Crystal & Space group & System & Functional & Remark & Result \\
\hline
N diffusion along the Σ5 (001) twist grain boundary in fcc Cu & - & - & RPBE & the same calculation in r2SCAN missed its lab check; may depend on the cell's width & E$_m$(N_i) along [310] 0.42 eV; E$_m$(N_i) along [$\bar{1}$30] 0.43 eV \\
Ta2N & P-31m & Cd migration by the vacancy mechanism, on Ta's site, paired with a vacancy of Ta & PBEsol on r2SCAN geometries & not checked against measurements & vacancy–solute binding energy, positive for attraction 0.45 eV \\
4H-carborundum & - & platinum dopant on a silicon site, 4H polytype, charge -1, spin 3/2, on the hexagonal site of Si, about C3v symmetry, nucleus: Si with 4 C at 1.84 to 1.90 Å, 3.09 Å from the atom with the most spin, mean of 6 alike & hybrid DFT (HSE06) & the isotropic part lacks core polarization & ²⁹Si isotropic hyperfine coupling constant -1.61 MHz; anisotropic ²⁹Si hyperfine constant b (A∥ = a + 2b) -0.27 MHz \\
hydroxylated monoclinic HfO2(-111), with 2.3 terminal OH, 2.3 bridging OH and 2.3 H2O per nm² & - & reaction O-H* + InMe3 → O-InMe2* + CH4 (first ligand exchange), 1.31 nm² cell & ωB97M-V//r2SCAN+rVV10 & not checked against measurements & reaction energy ΔE, separated reactants → separated products -2.23 eV; energy change from separated reactants to products still adsorbed on the surface -2.45 eV; E$_{des}$ (product) 0.21 eV \\
amorphous In-Zn oxide (In:Zn = 2:1) & - & O atom (bonded to 2 In and 2 Zn; 3.86 Å from the defect) at an O vacancy with one H 3.8 Å away (charge -1; as H on metal; the missing O was bonded to 3 In and 1 Zn; the metals nearest to the vacant site are Zn at 1.8 Å, In at 1.8 Å, In at 2.2 Å, Zn at 2.9 Å and In at 3.2 Å) & DFT (r2SCAN) & such values missed their lab check; a learned potential made the glass; it may ionize in a larger cell; metals trap two of the electrons, and in HSE06 such forms are almost never as stable as charge +1 & C_Q (e²qQ/h) of ¹⁷O 2.27 MHz; η (EFG) 0.45 \\
the aqueous cleavage of the Si-N bond of Si(NH2)2(OH)-NH2 (a cluster model of silicon nitride) by two HF & - & 3 further explicit waters, etchant at 1 mol/L, its parts already together, associative path & DLPNO-CCSD(T)/CBS//B3LYP-D4 plus ωB97M-V/SMD solvation & this method missed its lab check; the change with temperature is unreliable; ωB97M-V's Si-N barriers are far below those from measured etch rates & log10 of the per-bond transition state theory rate in s⁻¹ at 80 °C with 1 M preformed etchant complex 5.2 \\
rhenium & P6$_3$/mmc & vacancy-assisted magnesium migration, on Re's site, paired with a vacancy of Re & optB86b-vdW on r2SCAN geometries & not checked against measurements & migration barrier within the (001) plane 1.70 eV; upper bound on the migration barrier for three-dimensional diffusion 1.85 eV; highest saddle-point energy for solute jumps, relative to the most stable solute–vacancy pair 0.80 eV; vacancy–solute binding energy, positive for attraction 0.23 eV \\
cubic Y2O3 & Ia-3 & F on O's site next to interstitial H, charge 0, C1 symmetry, atom: the defect's F, with 4 Y and 3 O as neighbours & DFT (r2SCAN) & - & highest local vibrational mode (LVM) frequency with only this atom allowed to move 342 cm-1; Einstein wavenumber along the intermediate principal axis (all other atoms fixed) 260 cm-1; single-atom vibrational frequency in the softest direction with all other atoms frozen 218 cm-1 \\
pristine MgO(100) & - & Si atom (in Cl3Si; bonded to 3 Cl, and to Mg of the surface) of the adsorbed product of the step Si2Cl6 → SiCl3* + SiCl3* (SiCl3 = trichlorosilyl), coverage 0.71 per nm² & r2SCAN+rVV10 & the product may have lower forms & shortest Si-Cl bond distance 2.11 Å; largest bond length d(Si–Cl) 2.19 Å; silicon–magnesium bond distance to the surface 2.82 Å; height z (z = 0 at the top heavy atom of the adsorbate-free surface) 2.8 Å \\
non-crystalline Ga-Zn oxide of metal composition Ga:Zn = 2:1 & - & Ga atom (neighbours O at 1.82, 1.86 and 1.91 Å; H at 1.61 Å; nearest metal Ga at 3.06 Å; 1.61 Å from the defect) at an O vacancy with one H 3.6 Å away (charge -1; as H on metal; the missing O was bonded to 2 Ga and 1 Zn; the metals nearest to the vacant site are Ga at 1.5 Å, Ga at 1.6 Å, Zn at 2.1 Å, Ga at 3.2 Å and Ga at 3.2 Å) & DFT (r2SCAN) & such values missed their lab check; a learned potential made the glass; metals trap two of the electrons; includes a lasting rearrangement of the glass & nuclear quadrupole coupling constant C_Q of ⁷¹Ga -13.0 MHz; η (EFG) 0.50 \\
non-crystalline SiO$_2$ having 1.4 free OH groups per nm² of surface & - & one impact of a neutral 25 eV Cl atom, incident along the normal, on a line that passes 0.34 Å from O 0.6 Å below the top and 1.46 Å from Si 1.2 Å below the top, slab at 0 K, at the moment of the greatest force on the projectile & DFT (r2SCAN) & not checked against measurements; one trajectory, not a mean; a learned potential made the glass & potential energy relative to the slab at rest and the projectile at infinity 8.51 eV \\
Ge(111), with one H on each top Ge atom & - & band of the antisymmetric C-H stretch of CH3 bonded to Si (6 modes per cell) at the reacting site after the step Ge-H* + SiMe3(NMe2) → Ge-SiMe3* + HNMe2, 1.2 nm² cell & r2SCAN+rVV10 & the product may have lower forms & mean bond length ⟨r⟩ of the stretching bonds 1.094 Å; longitudinal Cartesian force constant between the bonded atoms 30.2 eV/Å² \\
6-layer stack of BN in Ab Bc Ab Bc Ca Ab stacking & - & sites lettered from the bottom, anions in capitals & r2SCAN+rVV10 & not checked against measurements & valence-band maximum (VBM) at K vs. vacuum above the slab -5.728 eV; wavefunction weight on layer 1 from the bottom at the valence band edge E$_v$ 98 %; wavefunction weight on layer 2 from the bottom at the valence band edge E$_v$ 0.00 %; wavefunction weight on layer 3 from the bottom at the valence band edge E$_v$ 2 %; wavefunction weight on layer 4 from the bottom at the valence band edge E$_v$ 0.00 %; wavefunction weight on layer 5 from the bottom at the valence band edge E$_v$ 0.00 % \\
Al replacing Si near the interface of SiO$_2$ on the polar Al$_{0.25}$Ga$_{0.75}$N surfaces & - & 1.7 Å into the amorphous SiO2 from interface 1, the metal face, (0001), of Al0.25Ga0.75N against SiO2, at a site bonded to 4 O & hybrid DFT (HSE06) & one site in one model & M$_{tot}$ (spin) for charge state +1 0.00 μ_B; distance from the Al atom to its nearest bonded neighbor, O, in the +1 charge state 1.677 Å; Q(Al) from IAO analysis, charge state +1 1.42 e \\
substrate-free film of 6 cation layers cut parallel to (0001) from a wurtzite-type GaN crystal (P63mc) & - & 2×2 cell, with 1 × (NH2⁻ added on the positive face and H⁺ added on the negative face) per 35 Å² cell & r2SCAN on r2SCAN+rVV10 geometries & not checked against measurements; unsure, as the film's gap is nearly or fully closed in r2SCAN+rVV10; without spin, though a triplet is lower in r2SCAN+rVV10; it may have no barrier to the lower form; sensitive to the arrangement of H; only metastable & vacuum level (VL) offset of the +P face with respect to the −P face -2.57 eV \\
reaction N2H4* → 2 NH2* on Ir(211) precovered with 1.6 hfac per nm² & - & 1.82 nm² cell, hfac: hexafluoroacetylacetonate & RPBE//rev-vdW-DF2 & any barrier to entering the layer is left out & E$_{TS}$ relative to the gas-phase reactant -1.66 eV \\
B substituting for Si at the metastable form of the coincidence interface of Si-terminated NiSi2(111) with O-terminated α-quartz SiO2(0001) & - & substituting on the most open Si site, one solute atom per 0.88 nm², matched at 7:4 surface cells, rotated by 19.1°, SiO2 strained by 2.4% and 2.4% & DFT (r2SCAN) & not checked against measurements; an idealized interface, with no sites tried inside the SiO2; the partner has distorted; the clean interface may be only metastable & segregation energy relative to a substitutional site in bulk NiSi$_2$ (negative = favorable segregation) -0.12 eV \\
anatase TiO$_2$/GeO$_2$ (100) superlattice & - & 2 and 2 cation planes in turn, stress-free, space group Pmna, the ideal anatase cell's axes & DFT (LDA) & the same calculation in r2SCAN+rVV10 missed its lab check & soft TO mode frequency for E ∥ a 292 cm-1; wavenumber of the soft transverse optical phonon polarised along b 279 cm-1; soft-mode frequency along the c axis 321 cm-1; ratio of the soft-mode dielectric strength to the ionic permittivity along a 0.55; fractional soft-mode contribution to ε$_{ion}$ along b 0.36; soft-mode share of the c-axis lattice permittivity 0.25 \\
a Si dangling bond (backed by two Si and one O) near the interface of La-doped HfO2/SiO2 on Si(001) & - & 0.5 Å into the Si from interface 1, the upper (001) face of Si against SiO2, total charge +1, reaction: Si-H → bare Si + H in a nearby bond & HISS + transition-state theory with a kT/h prefactor & one path at one site in one model; the same calculation in HSE06 missed its lab check & log10 k$_r$ (s⁻¹, ZPE-corrected, T = 125 °C) 5.1; log10 k$_r$ (s⁻¹, ZPE-corrected, T = 400 °C) 8.5 \\
ZrSiO4 & I41/amd & P on Si's site next to interstitial H, charge 0, Cs symmetry, local vibrational mode: the 3rd highest of 5, a bend or wag of H across its bond to P & DFT (r2SCAN) & may lie within the host's longitudinal optical band & mode kinetic energy fraction on the defect H 0.83; proportion of the vibrational mode's kinetic energy carried by an O neighbour 1.61 Å away from the P of the defect (greater share of 2 such neighbours) 0.08; fraction of the mode's kinetic energy on an O atom 1.61 Å from the defect's P (smaller fraction of 2 such atoms) 0.08; angle between the c axis and the displacement of the defect H atom 90 ° \\
O vacancy holding one H in amorphous In-Si oxide (In:Si = 5:1) & - & mean over sites & r2SCAN + transition-state theory & a learned potential made the glass; not checked against measurements; in r2SCAN it would probably ionise first at some sites & log10 rate constant (s⁻¹) at 100 °C for transfer of H from metal to oxygen forming OH, lowest-barrier path, charge state +1 -1.4; log10 rate constant (s⁻¹) at 250 °C for transfer of H from metal to oxygen forming OH, lowest-barrier path, charge state +1 2.7; log10 rate constant (s⁻¹) at 400 °C for transfer of H from metal to oxygen forming OH, lowest-barrier path, charge state +1 5.1 \\
adsorbate-free θ-phase TaN(0001) with Ta as the top layer & - & ordered monolayer of the amine C4H11N (R-NH2 → RNH2*, R = butyl) & r2SCAN+rVV10 on rev-vdW-DF2 geometries & not checked against measurements; the uncoated surface has a lower, rebuilt form; a small difference, which magnifies errors & reaction energy ΔE$_r$ per molecule inserted into the monolayer (from 3.84 to 4.48 molecules/nm², negative if downhill) -1.1 eV; reaction energy ΔE$_r$ per molecule inserted into the monolayer (from 4.48 to 5.38 molecules/nm², negative if downhill) -1.0 eV \\
hydroxylated alpha-phase Al$_2$O$_3$ (0001) with 15.3 × 10¹⁴ bridging OH groups per cm² & - & N atom (in C2H7NSi; bonded to 2 C and Si; accepting an H bond from O) of the adsorbed product of the step O-H* + O-SiH(NMe2)2* → (O)2SiH(NMe2)* + HNMe2 (earlier: SiH(NMe2)3 binds at O-H and loses NMe2 as HNMe2), coverage 0.73 per nm² & r2SCAN ΔSCF on r2SCAN+rVV10 geometries & its lab check passed, but had no case like this; the product may have lower forms & N 1s core ionization energy (relative to the vacuum level of the surface with no adsorbate, calibrated using one experimental peak) 402.46 eV \\
second transition state in the aqueous cleavage of the Si-N bond of Si(NH2)2F-N(SiH3)2 (a cluster model of silicon nitride) by HO2⁻ (keeping its O-O bond) & - & 3 further explicit waters, etchant at 1 mol/L, associative path; at this point: H transfer & B3LYP-D4/C-PCM & - & Si–N distance to the leaving group 1.764 Å; magnitude of the unstable-mode frequency 830 cm-1 \\
SiH$_3$SiH$_2$–H bond-breaking step Si$_2$H$_6$* → SiH$_3$SiH$_2$* + H* on Si-terminated CoSi$_2$(111) with 1.3 iPr-amd nm⁻² preadsorbed & - & 1.49 nm² cell, iPr-amd: N,N'-diisopropylacetamidinate & harmonic transition-state theory on RPBE//rev-vdW-DF2 & the reactant is unbound in this method, so this means little & lg(k$_{fwd}$/s⁻¹) at 200 °C -5.8; lg(k$_{fwd}$/s⁻¹) at 300 °C -2.8; lg(k$_{fwd}$/s⁻¹) at 400 °C -0.7 \\
AlAs & F-43m & in tension along [210], other stresses relaxed & DFT-PBEsol & the same calculation in r2SCAN missed its lab check & ideal tensile strength (ITS, first local maximum in true stress) 13.6 GPa \\
orthorhombic Hf0.5Zr0.5O2(100) on amorphous SiO2 & - & O atom (bonded to 1 Si at 1.58 Å and 1 Hf at 2.06 Å with an angle of 99°; 6.6 Å from the defect's centre; 0.6 Å into the amorphous SiO2 from the interface) at an O vacancy with added H (charge +1; 0.4 Å into the orthorhombic Hf0.5Zr0.5O2 from the interface) in a stack & hybrid DFT (HSE06) & one small model of the interface; the alloy is an ordered stand-in; includes a wider rearrangement of the stack & IAO-derived net atomic charge q(O) in the ground state -0.87 e \\
V_O + 2 H near the m-HfO$_2$(001)/a-SiO$_2$ interface & - & 2.5 Å into the monoclinic HfO2 from interface 1 & DFT (r2SCAN) & one site in one model; not checked against measurements & binding energy (positive if bound) relative to 2 separate atoms of interstitial H 4.7 Å into the monoclinic HfO2 (Fermi level at mid-gap of monoclinic HfO2) 2.07 eV; binding energy (positive if bound) relative to 2 separate atoms of interstitial H 4.7 Å into the monoclinic HfO2 (Fermi level at the CBM of monoclinic HfO2) 1.11 eV \\
the reaction SiH3N(CH3)2* → N(CH3)2* + SiH3* on Si-terminated NbSi2(10-12) precovered with 7.8 CH3 per nm² & - & 1.53 nm² cell & rev-vdW-DF2 & the saddle has no imaginary mode on a rigid slab; the surface itself rearranges; the layer rearranges into a higher form than its reference, and a lower one may exist; may include a further rebuilding of the surface & N-Si bond length in the transition state (breaking bond) 2.32 Å; net Bader charge of the adsorbate at the transition state -1.06 e; ZPE correction to the forward barrier 0.00 eV \\
rhombohedral dibismuth tritelluride & R$\bar{3}$m & tin dopant on a bismuth site & DD-RSH-CAM & spin-orbit coupling matters here, and is left out; may be too deep; this method missed its lab check & transition level ε(0/1−) measured from the VBM 0.12 eV; transition level ε(0/1−) measured down from the CBM 0.58 eV \\
amorphous In-Ga-Zn oxide (In:Ga:Zn = 3:1:1) & - & O atom (bonded to 3 In and 1 Zn at 2.07 to 2.21 Å), defect-free, quenched sample 7 & r2SCAN with semicore states & such values missed their lab check; a learned potential made the glass & C_Q (e²qQ/h) of ¹⁷O -3.19 MHz \\
rearranged form of bare β-Si3N4(0001) & - & one impact of a neutral 5 eV Cl atom, incident along the normal, on a line that passes 1.78 Å from N 0.8 Å below the top and 0.46 Å from Si 1.9 Å below the top, slab at 0 K, at the moment of the greatest force on the projectile & r2SCAN molecular dynamics & the total energy wasn't well conserved; one trajectory, not a mean & E$_{kin}$,proj 0.86 eV \\